Ca-Ti co-doped wurtzite AlN with 16.7% Ca and 16.7% Ti on the cation sites, (0001) film at -1% biaxial strain, one quasi-random Al32Ca8Ti8N48 cell by LDA (remark: the same calculation in r2SCAN+rVV10 missed its lab check) => εxx^∞ (x ⊥ c) 5.61, high-frequency relative permittivity ε∞ along c 5.84
Al₂Lu [Fd3̄m, cubic], antisite Lu on the Al sublattice by r2SCAN => relaxation volume V_rel calculated with a supercell of 192 lattice sites 17.0 Å³, d_min(defect–Al) 2.81 Å
clean, fully strained Si₀.₇₅Ge₀.₂₅(001)-2×1, lattice-matched in plane to Si (strain −1.0%), reaction SiH2Cl2(g) → SiHCl2* + H* (dissociative adsorption; SiHCl2 goes to the Ge atom and H to the Si atom) at the two atoms of one dimer (bare Si and bare Ge), 2.36 nm² cell by transition-state theory on HSE06-D3(BJ)//r2SCAN+rVV10 (remark: r2SCAN+rVV10 missed its lab check on barriers; one random arrangement of the alloy) => lg(k/s⁻¹), adsorbed state → TS, at 800 °C 9.9, lg(k/s⁻¹), adsorbed state → TS, at 1000 °C 10.2
an extra Co atom in amorphous HfSiO4, mean over cells' lowest sites by PBEsol on r2SCAN geometries (remark: not checked against measurements; a learned potential made the glass; an electronic state is unsure) => triple donor level (3+/2+) above Ev 0.42 eV
zinc-blende SiGe, Hg incorporated on the Si sublattice, an ordered alloy, net spin 3 μB at charge +1 and 2 μB at charge 0 by r2SCAN (remark: the spin is unsure; a lower electronic state was found; one charge would lose its carrier to a band; this method missed its lab check) => donor level (+/0) above Ev -0.13 eV, donor level (+/0) below Ec 0.90 eV
electron-impact fragmentation of TaCl₃ gas into the cation TaCl₂⁺ and the atomic anion Cl⁻ by PBE0-D3(BJ)//ωB97X-D3(BJ) (remark: not checked against measurements; a ground state's spin is unsure) => thermochemical reaction threshold ΔE(0 K) 8.99 eV
polar Pca2₁ ZrO₂ containing Dy on 6.25% of cation sites together with compensating O-site vacancies on 1.56% of O sites, stress-free, one quasi-random Zr30Dy2O63 cell, lowest unconstrained path found for polarization reversal in 32 formula units by HSE06 on r2SCAN+rVV10 geometries (remark: not checked against measurements) => switching barrier Eb 28.2 meV per formula unit
otherwise H-covered Si(001)-2×1, band of the bend of SiH bonded to Cl and two Si (the higher in wavenumber of 2 such; one mode per cell) at the reacting site before the step Cl* + H* → HCl(g) (with one atom from each of two neighbouring top atoms that aren't dimerised (SiH-Cl and GeH-H); each site atom also has an outer H), 2.4 nm² cell by PBEsol => vibrational frequency in the harmonic approximation 714 cm-1
amorphous Si₃N₄ surface with 4.3 NH₂ nm⁻² and 4.3 NH nm⁻², reaction Ru(PhEt)(Et-chd) → Ru(PhEt)* + Et-chd (Ru(PhEt)(Et-chd) = (1-ethyl-1,4-cyclohexadiene)(ethylbenzene)ruthenium) at a full inhibitor layer of acetic acid (bound by AcOH + NH2* → C2H3O2* + NH3; 4.3 per nm²), 1.16 nm² cell, gas at 10 Pa by transition-state theory on optB88-vdW//r2SCAN+rVV10 (remark: not checked against measurements; a spectator ligand has slipped on or left its metal; crowded by its periodic images; from a constrained structure, not a true saddle; its edge-sharing tetrahedra may be unusually reactive; one patch of a glass that a learned potential made; the products lie above the transition state; the separated products may be too high; the slab has a lower form; with estimated vibrations) => lg(r_net / s⁻¹) per site, competing pathways excluded, T = 150 °C -18.4, lg(r_net / s⁻¹) per site, competing pathways excluded, T = 250 °C -14.5, lg(r_net / s⁻¹) per site, competing pathways excluded, T = 350 °C -12.0
amorphous InGaZnO4 of low density (4.75 g/cm³), O atom (bonded to 2 In and 1 Zn; 2.89 Å from the defect) at interstitial H (charge -1; as H on metal; nearest metals Ga at 1.7 Å, Zn at 1.7 Å, Zn at 3.4 Å, In at 3.6 Å and Zn at 3.6 Å) by HSE06 on r2SCAN geometries (remark: such values missed their lab check; a learned potential made the glass; usually not the lowest form at this charge) => ¹⁷O quadrupolar coupling constant C_Q 3.95 MHz
inward diffusion of H at the Rh(110) surface, 1.6 H atoms/nm², from its most stable site on the surface to that up to 2.15 Å deep by RPBE on rescaled rev-vdW-DF2 geometries => Ea (overall, without ZPE) 0.67 eV
a shorted capacitor of polar (Pca21) Hf0.5Zr0.5O2 (001) between Ti-ended TiN(111) electrodes, 8 cation planes thick, ordered alloy, at +2% biaxial strain, rock-salt TiN strained to fit the film, abrupt single-domain model, polarization counted from cubic fluorite by RPBE on r2SCAN+rVV10 geometries (remark: the same calculation in HSE06 missed its lab check; a band edge is near the Fermi level in r2SCAN+rVV10, so carriers may spill into the film) => conduction-band offset from the electrode Fermi level (P away from the interface) 0.66 eV, Schottky barrier for electrons ΦBn (P toward the contact) 0.23 eV, Φp (P pointing away from the interface) 3.49 eV, hole barrier height for polarization directed toward the interface 3.92 eV
alpha-gallium mononitride, antisite Ga on the N sublattice, charge +3, spin 1/2, about Cs symmetry, nucleus: Ga with 2 N at 2.13 Å and 3 Ga at 2.38 to 2.39 Å, part of the defect and with the most spin by PBEsol on HSE06 geometries (remark: this charge is never the stable one; the sign means little, as η is near 1) => nuclear quadrupole coupling constant (NQCC) of gallium-69 27.4 MHz
one Ga-for-Al substitution 4.7 Å deep in θ-CuAl₂(001) with Al termination by RPBE on rescaled rev-vdW-DF2 geometries (remark: the same calculation in rev-vdW-DF2 missed its lab check on pure metals) => reaction energy of Ga-for-Al substitution by GaH₃ gas, with 3/2 H₂(g) and solid Al as by-products -0.97 eV
cleavage of the Si–O bond in the Zr silicate model cluster Si(OH)₃-OZr(OH)₃ by aqueous H₃PO₄, 3 further explicit waters, etchant at 1 mol/L, associative path by ωB97M-V/SMD//B3LYP-D4 (remark: this method missed its lab check; the metal has fewer neighbors than in many solids, so may react far more easily than its film; the metal may hold too few waters; forms with a further bridge, which can be much lower, were left out) => Δ‡G at 25 °C (greatest increase from the reactants or any preceding local minimum) 68.7 kJ mol⁻¹, log10 k (Eyring, per bond, k in s⁻¹, 25 °C, 1 M etchant) 0.8
amorphous SiCN:H with a hydrogen content of 39 at.% (simulation cell Si₃₆N₂₂C₂₈H₅₄), reaction Si-H + NH3 → Si-NH2 + H2 of one molecule with one Si-H bond, at one 1.49 Å bond picked as typical, with the attacked Si bonded to 2 H and 2 C, and the leaving H to 1 Si by transition-state theory on r2SCAN+rVV10 (remark: not checked against measurements; the glass is a bond-switching model; includes a lasting rearrangement of the glass; no tunnelling or back reaction) => log10(r/s⁻¹) for the per-bond rate r at 400 °C and an equilibrium gas pressure of 1 bar -8.0, log10(r/s⁻¹) for the per-bond rate r at 900 °C and an equilibrium gas pressure of 1 bar -2.2
gas-phase ion-pair formation e⁻ + SbH2(SMe) → SbH(SMe)⁺ + H⁻ + e⁻ by B2GP-PLYP-D3(BJ)//ωB97X-D3(BJ) (remark: not checked against measurements) => thermochemical reaction threshold ΔE(0 K) 9.41 eV
amorphous ternary oxide containing indium and zinc in a mole ratio of 1 to 2, O atom (bonded to 3 In and 1 Zn; 2.43 Å from the defect) at an O vacancy holding two H (charge +2; as one H on metal and a hydroxyl; the missing O was bonded to 2 In and 2 Zn; nearest metals Zn at 2.0 Å, In at 2.1 Å, In at 2.6 Å, Zn at 3.0 Å and Zn at 3.0 Å) by LAK on r2SCAN geometries (remark: such values missed their lab check; a learned potential made the glass) => ¹⁷O quadrupolar coupling constant C_Q 2.69 MHz
gas-phase dissociative electron attachment e⁻ + IrCp(CO)(CNMe) → IrCp(CO)⁻ + CNMe, CNMe: methyl isocyanide by B2GP-PLYP-D3(BJ)//ωB97X-D3(BJ) (remark: not checked against measurements) => thermochemical reaction threshold ΔE(0 K) 1.48 eV
amorphous In-Ga-Zn oxide (In:Ga:Zn = 5:1:6), O atom (bonded to 1 In, 2 Ga and 1 Zn; 3.96 Å from the defect) at interstitial H (charge -1; as a hydroxyl; nearest metals Zn at 2.3 Å, Zn at 2.4 Å, In at 2.7 Å, In at 2.7 Å and In at 3.1 Å) by LAK on r2SCAN geometries (remark: such values missed their lab check; a learned potential made the glass; metals trap two of the electrons, and in HSE06 such forms are almost never as stable as charge +1; includes a lasting rearrangement of the glass) => ¹⁷O quadrupolar coupling constant C_Q -2.51 MHz
Ga–Ba pair (neutral atoms, isolated), lowest electronic state found, head-on collision, by centre-of-mass energy by scalar-relativistic Hartree-Fock (remark: not checked against measurements) => r_min(E = 1 eV) 2.450 Å, r_min(E = 3 eV) 2.207 Å, r_min(E = 10 eV) 1.851 Å, r_min(E = 30 eV) 1.512 Å, r_min(E = 100 eV) 1.170 Å, r_min(E = 300 eV) 0.904 Å
bare (100) face of TiN, 1,2-ethanedithiol adsorbed, 1.16 nm² cell by transition-state theory on r2SCAN+rVV10 (remark: not checked against measurements; its electronic state is in doubt) => activation energy for molecular desorption from the Arrhenius equation at 250 °C 1.12 eV, log10(ν_des / s⁻¹) for desorption of the intact molecule at 250 °C 17.3, log10 of the rate constant for non-dissociative desorption in s⁻¹ at 150 °C 4.0, log10 of the rate constant for non-dissociative desorption in s⁻¹ at 250 °C 6.5, log10 of the rate constant for non-dissociative desorption in s⁻¹ at 350 °C 8.2, log10 of the rate constant for non-dissociative desorption in s⁻¹ at 450 °C 9.5
a free-standing (001) film of 6 cation layers cut from polar orthorhombic (Pca21) Hf0.5Zr0.5O2, polar axis c, Hf and Zr in alternate planes, at +1.5% biaxial strain, with 1 × (OH⁻ added on the positive face and H⁺ added on the negative face) per 27 Å² cell by r2SCAN+rVV10 (remark: not checked against measurements) => bulk stress σxx at the same strain (x along the 5.11 Å in-plane cell edge, tension positive) 6.87 GPa, in-plane σ_bulk perpendicular to the 5.11 Å cell edge at the same strain (σ > 0 in tension) 6.54 GPa, absolute value of the bulk shear stress τxy at the film's strain (x along the 5.11 Å lattice vector, z along the film normal) 0.04 GPa, diagonal component of the surface stress tensor along the 5.11 Å cell edge (tension positive) 1.53 N/m, diagonal component of the surface stress tensor perpendicular to the 5.11 Å lattice vector (tension taken as positive) -0.57 N/m, absolute shear surface stress along the 5.11 Å lattice vector 2.46 N/m
one Ti atom replacing one Si atom 4.2 Å under the Si-terminated (101̄2) face of TaSi₂ by BEEF-vdW on rescaled rev-vdW-DF2 geometries (remark: the same calculation in rev-vdW-DF2 missed its lab check on pure metals) => E_f(Ti_Si) with respect to solid Ti and Si 0.97 eV
a-InGaZnO (In:Ga:Zn = 1:3:2), O atom (bonded to 2 Ga and 1 Zn; 3.28 Å from the defect) at interstitial H (charge +1; as a hydroxyl; nearest metals Ga at 2.4 Å, In at 2.7 Å, In at 2.7 Å, Ga at 3.0 Å and Zn at 3.3 Å) by HSE06 on r2SCAN geometries (remark: such values missed their lab check; a learned potential made the glass) => ¹⁷O quadrupolar coupling constant C_Q 5.31 MHz
Ar–Cr pair (neutral atoms, isolated), lowest electronic state found by scalar-relativistic r2SCAN => HOMO level at 0.2 Å separation -7.23 eV, HOMO level at 0.25 Å separation -5.30 eV, HOMO level at 0.3 Å separation -4.77 eV, HOMO level at 0.35 Å separation -4.17 eV, HOMO level at 0.4 Å separation -3.05 eV, HOMO level at 0.45 Å separation -4.81 eV
the gas-phase reaction [Cu(iPr-amd)]2 → 2 Cu(iPr-amd), iPr-amd: N,N'-diisopropylacetamidinato by a collision-limit estimate on PBE0-D3(BJ) (remark: not checked against measurements; the functionals disagree widely) => upper-bound log10 k(p→∞) at 200 °C, with k in s⁻¹ -22.9, upper-bound log10 k(p→∞) at 300 °C, with k in s⁻¹ -15.1, upper-bound log10 k(p→∞) at 400 °C, with k in s⁻¹ -9.6
the gas-phase ion-pair formation e⁻ + In(SiH3) → In⁺ + SiH3⁻ + e⁻ by CCSD(T)//ωB97X-D3(BJ) (remark: not checked against measurements) => thermochemical reaction threshold ΔE(0 K) 6.40 eV
the gas-phase dissociative ionization e⁻ + Ta(SiH3)F4 → Ta(SiH3)F3⁺ + F + 2 e⁻ by ωB97M-V//ωB97X-D3(BJ) (remark: not checked against measurements) => thermochemical reaction threshold ΔE(0 K) 13.21 eV
dissociative electron attachment to gas-phase GeCl₄(NH₃) giving GeCl₃(NH₃)⁻ (a weakly bound complex of fragments) + Cl by B2GP-PLYP-D3(BJ)//ωB97X-D3(BJ) (remark: not checked against measurements) => thermochemical reaction threshold ΔE(0 K) -0.18 eV
SiF₂I₂ on Ni/Si-terminated NiSi(111) by r2SCAN+rVV10//rev-vdW-DF2 (remark: the same calculation in rev-vdW-DF2 missed its lab check) => adsorption energy ΔE_ads (exothermic negative) -0.62 eV, formation energy relative to HF(g), SiH₄(g), HI(g) and H₂(g) -4.61 eV
adlayer of NiCp on Ni(111), 1.32 nm² cell by r2SCAN+rVV10//rev-vdW-DF2 (remark: not checked against measurements) => mean reaction energy per adsorbate for forming the adlayer from Ni(s), CH₄(g) and H₂(g), at 0.8 nm⁻² 5.81 eV, mean reaction energy per adsorbate for forming the adlayer from Ni(s), CH₄(g) and H₂(g), at 1.5 nm⁻² 5.72 eV